Simulation summary

## Ti4Co3Ni (space group Amm2, #38)
GGA-PBEsol results
remark: doubtful: the cell and its end members may not have kept one structure
ΔH_mix relative to TiCo (Cmcm) and TiNi (Cmcm): 12.70 meV per atom